Task: estimate the GGA-PBEsol result for tetragonal B$_{2}$Ca$_{2}$O$_{7}$Si (#113).
Answer: m$_{e}$* 0.56 m₀

Q: What does MS2 give for tetragonal Au$_{4}$Hg$_{2}$Y (#139)?
A: The formation enthalpy is -0.35 eV per atom.

Q: What does GGA-PBEsol give for orthorhombic PTaTi (#62)?
A: The formation enthalpy is -1.02 eV per atom.

Task: estimate the rVV10 result for rhombohedral PSb$_{2}$Te$_{4}$ (#166).
Answer: calculated band-gap energy 0.00 eV